DFT-HSE06 predicts that interstitial Fe in ordered In$_{0.75}$Al$_{0.25}$As [P-43m, no. 215] (alloy with ordered site occupancies) (remark: a lower state may be missing; spin-orbit coupling matters here, and is left out; less sure for a partly filled d or f shell; this method missed its lab check) has a trap level E$_{t}$ − E$_{v}$ (2+/+) of 0.76 eV and a trap depth E$_{c}$ − E$_{t}$ (2+/+) of 0.28 eV. HISS predicts that the Al-In pair (Al$_{Ge}$–In$_{Ge}$) in diamond-cubic Ge [Fd-3m, no. 227] (total spin moment of 0 μB in the 0 charge state and 1 μB in the -1 charge state) (remark: the pair isn't bound at some charges; this method missed its lab check) has a trap level E$_{t}$ − E$_{v}$ (0/-) of 0.21 eV and a trap depth E$_{c}$ − E$_{t}$ (0/-) of 0.85 eV. HSE06 on r²SCAN geometries gives an extra Ir atom in hydrogenated amorphous silicon carbonitride (SiCN:H) with 21% H (mean over cells' lowest sites) (remark: not checked against measurements; the glass is a bond-switching model; the guest binds to a flaw of the glass in some cells; an electronic state is unsure) a trap level E$_{t}$ − E$_{v}$ (3+/2+) of 0.26 eV and a trap level E$_{t}$ − E$_{v}$ (2+/+) of 0.36 eV. G0W0@r²SCAN + r²SCAN+rVV10 relaxation energies predicts that interstitial P in ordered Ga$_{0.5}$Al$_{0.5}$Sb [P-4m2, no. 115] (alloy with ordered site occupancies) (remark: a lower state may be missing; spin-orbit coupling matters here, and is left out; a charge may not be stable; not converged with the cell's size; not checked against measurements) has a trap level E$_{t}$ − E$_{v}$ (+/0) of 0.48 eV and a trap level E$_{t}$ − E$_{v}$ (0/-) of 0.52 eV. DFT-HSE06 gives Mo-site Ge in 3R-MoS$_{2}$ [R3m, no. 160] a trap level E$_{t}$ − E$_{v}$ (0/-) of 0.17 eV. r²SCAN with HSE06 band edges + a hydrogenic model with r²SCAN's band mass predicts that interstitial Li in GaAl3P4 [P-43m] (an ordered alloy) (remark: a lower state may be missing) has a trap level E$_{t}$ − E$_{v}$ (+/0) of 2.16 eV and a trap depth E$_{c}$ − E$_{t}$ (+/0) of 0.15 eV. DD-r²SCAN gives Be on Si's site next to Sc on Si's site in 4H-SiC [P63mc] (in its lowest form at each charge) (remark: its two charges lie on unlike sites or axes; not checked against measurements) a trap level E$_{t}$ − E$_{v}$ (-/2-) of 1.20 eV, a pressure derivative of the (-1/-2) level position above the valence-band maximum of 24 meV/GPa and a d(E$_{C}$ − E$_{T}$)/dp, -1/-2 level of -21 meV/GPa. DFT-HSE06 gives O-site Br in LiNbO3-type LiTaO$_{3}$ (remark: an unsure finite-size correction; the host's gap is unsure; this method missed its lab check) a trap level E$_{t}$ − E$_{v}$ (5+/3+) of 1.29 eV and a trap depth E$_{c}$ − E$_{t}$ (5+/3+) of 4.14 eV. DD-r²SCAN gives Au on Si's site next to interstitial Na in diamond cubic Si [Fd-3m] (net spin 0 μB at charge 0 and 1 μB at charge -1, in a metastable form at charge 0) (remark: the spin is unsure) a trap level E$_{t}$ − E$_{v}$ (0/-) of 0.69 eV and a trap depth E$_{c}$ − E$_{t}$ (0/-) of 0.46 eV. DFT-r2SCAN predicts that Hf on Al's site next to Zr on Al's site in wurtzite AlN [P63mc] (in its lowest form at each charge) (remark: not checked against measurements) has a trap level E$_{t}$ − E$_{v}$ (0/-) of 4.35 eV, a pressure derivative of the (0/-1) level position above the valence-band maximum of 6 meV/GPa and a d(E$_{C}$ − E$_{T}$)/dp, 0/-1 level of 36 meV/GPa. DFT-r2SCAN predicts that In-site W in cubic InP [F-43m, no. 216] (most stable configuration of each charge state) has a trap level E$_{t}$ − E$_{v}$ (+/0) of 0.97 eV, a pressure derivative of the (+1/0) level position above the valence-band maximum of -15 meV/GPa and a d(E$_{C}$ − E$_{T}$)/dp, +1/0 level of 101 meV/GPa. r²SCAN+rVV10 + spin-orbit coupling predicts that substitutional Cr on the W site of freestanding single-layer Janus WSSe (2H phase) (remark: its spin or shape changed in this method; such values missed their lab check) has a trap level E$_{t}$ − E$_{v}$ (0/-) of 1.33 eV, a trap depth E$_{c}$ − E$_{t}$ (0/-) of 0.25 eV and a CTL (0/-1) w.r.t. vacuum of -4.09 eV.